We ran HSE06 on the O self-interstitial neighboring Nb incorporated on the Hf sublattice in monoclinic HfO₂ (P2₁/c) (charge 0, spin 1/2, about C1 symmetry, nucleus: O with 3 Hf at 2.05 to 2.10 Å, 4.4 Å from the atom with the most spin) (remark: this charge is never the stable one; the sign means little, as η is near 1) and found that its ¹⁷O quadrupole coupling constant is -0.88 MHz and its asymmetry parameter η is 0.96.